First-principles data

AlInP$_2$ (P-4m2), Sb replacing In; HSE06; closest antimony–phosphorus distance, charge state +2 2.50 Å; magnitude of the Sb displacement from its lattice site for defect charge +2 0.02 Å; closest antimony–phosphorus distance, charge state +1 2.59 Å; magnitude of the Sb displacement from its lattice site for defect charge +1 0.01 Å; closest antimony–phosphorus distance, charge state 0 2.65 Å; magnitude of the Sb displacement from its lattice site for defect charge 0 0.03 Å